{"formula": "cubic W₂VNb", "sg": "F4̄3m", "case": "neutral vanadium monovacancy, simulation box of 32 atoms", "xc": "GGA-PBEsol", "density of states within about 0.4 eV of the Fermi level [states/eV per atom]": 0.798}
{"formula": "monoclinic MnCuSrSe₃(010)", "sg": "P2₁/m", "case": "7.8-Å-thick slab", "xc": "HISS", "remark": "doubtful: this k-mesh is coarse for a metal", "work function [eV]": 4.77}
{"formula": "L12 InPt₃", "sg": "Pm3̄m", "measured": "a = 3.992 Å (L1_2)", "xc": "r²SCAN", "lattice constant a [Å]": 4.019}
{"formula": "orthorhombic PdSr₃Ba₂(100)", "sg": "Immm", "case": "4.4-Å-thick slab", "xc": "HSEsol", "remark": "doubtful: it includes the strain energy of another functional's geometry", "surface energy [J/m²]": 0.48}
{"formula": "YScO4", "sg": "Cm", "case": "(010) surface, 3.5 Å film", "xc": "vdW-DF3-opt1", "calculated band gap [eV]": 2.61}
{"formula": "orthorhombic BiCdSr₂Sb", "sg": "Cmc2₁", "xc": "B3PW91", "remark": "doubtful: it includes the strain energy of another functional's geometry", "energy of mixing from Sr2CdSb2 and Sr2CdBi2 in the Cmc21 structure [meV/atom]": 1.688}
{"formula": "D022 tantalum trialuminide", "case": "aluminum-site lithium (site 1 of 2), 1 in every 27 substituted", "xc": "HSEsol", "density of states within about 0.4 eV of the Fermi level [states/eV per atom]": 0.195}
{"formula": "tetragonal IrMnSrP₂", "sg": "I4̄m2", "xc": "GGA-PBEsol", "formation energy [eV per atom]": -0.85}
{"formula": "orthorhombic Zn₃Pd₄Mn", "sg": "Pmmm", "xc": "DFT-LDA", "net magnetic moment [μB per atom]": 0.56}
{"formula": "tetragonal Sn₂V(101)", "sg": "I4/mcm", "case": "10.3-Å-thick slab", "xc": "MACE-MPA-0 (machine-learned potential)", "surface energy [J/m²]": 0.87}
{"formula": "Hg2Zn4S3Se3", "sg": "P3m1", "case": "Cd substituting for Hg (site 2 of 2), 1 in 8", "xc": "r2SCAN+D3(BJ)", "substitution energy [eV]": -1.14}
{"formula": "orthorhombic Rh₃W", "sg": "Pmmn", "xc": "r2SCAN+D3(BJ)+SOC", "density of states within about 0.2 eV of the Fermi level [states/eV per atom]": 0.805}
{"formula": "AlB2-type titanium diboride", "case": "titanium-site lead, 25% Pb-doped", "xc": "mBEEF", "density of states within about 0.4 eV of the Fermi level [states/eV per atom]": 0.267}
{"formula": "tetragonal FeRuSrGe₂(100)", "sg": "I4̄m2", "case": "8.2-Å-thick slab", "xc": "r²SCAN", "net magnetic moment [μB per atom]": 0.50}
{"formula": "orthorhombic Al₂NiLu(001)", "sg": "Cmcm", "case": "16.9-Å-thick slab", "xc": "HSE", "remark": "doubtful: the k-mesh, or the interpolation on it, may be too coarse", "work function [eV]": 3.98}
{"formula": "tetragonal VAuAg₂S₄", "sg": "I4̄2m", "case": "neutral gold monovacancy, simulation box of 32 atoms", "xc": "PBEsol+DMFT", "largest lasting moment of a d shell in the paramagnet [μB]": 0.000, "largest instantaneous moment of a d shell [μB]": 1.763}